Crystal & Symmetry & System & Method & Result \\
\hline
Cs2CdSe2O6 & R-3m & -1.5% biaxial strain in the (10-10) plane & PET-OMat-S (machine-learned potential) & energy difference ΔE with respect to the unstrained lattice 1.706 meV/atom; mean in-plane stress (negative in compression) -0.948 GPa \\
orthorhombic TiGeSi & F222 & uniaxially strained by +3% along [001] & PET-OMat-S (machine-learned potential) & energy difference ΔE with respect to the unstrained lattice 11.25 meV/atom; uniaxial normal stress (compression negative) 7.530 GPa \\